When tetragonal TmOBr (P4/nmm) (temperature: 300) is calculated with r²SCAN+D4, the lattice thermal conductivity along the most conductive direction at room temperature (dispersion-corrected r2SCAN) is 8.5 W/m·K, the isotopically pure average lattice thermal conductivity at room temperature (r2SCAN, BTE) is 5.95 W/m·K, the four-phonon contribution to the total scattering rate of heat-carrying phonons at room temperature (BTE, r2SCAN) is 14.0 %, the r2SCAN BTE mean free path Λ50 at 50% thermal conductivity accumulation at room temperature is 11.6 nm, the r2SCAN phonon thermal conductivity in the a direction at room temperature from Boltzmann transport theory is 8.53 W/m·K and the lattice contribution to the thermal conductivity along b at room temperature (Boltzmann transport, r2SCAN meta-GGA) is 8.53 W/m·K. We ran r²SCAN+D4 on triclinic Ge4Se3S (P-1) and found that its lattice thermal conductivity along the most conductive direction at room temperature (dispersion-corrected r2SCAN) is 7.0 W/m·K. When P4S6 (P21/c) is calculated with r²SCAN+rVV10, the lattice thermal conductivity along the most conductive direction at room temperature (dispersion-corrected r2SCAN) is 0.60 W/m·K. We ran r²SCAN+rVV10 on rhombohedral GaSiSe (R-3m) (temperature: 300) and found that its lattice thermal conductivity along the most conductive direction at room temperature (dispersion-corrected r2SCAN) is 35.5 W/m·K, its isotopically pure average lattice thermal conductivity at room temperature (r2SCAN, BTE) is 26.92 W/m·K, its four-phonon contribution to the total scattering rate of heat-carrying phonons at room temperature (BTE, r2SCAN) is 10.0 %, its r2SCAN BTE mean free path Λ50 at 50% thermal conductivity accumulation at room temperature is 179.7 nm, its r2SCAN phonon thermal conductivity in the a direction at room temperature from Boltzmann transport theory is 35.52 W/m·K and its lattice contribution to the thermal conductivity along b at room temperature (Boltzmann transport, r2SCAN meta-GGA) is 35.52 W/m·K.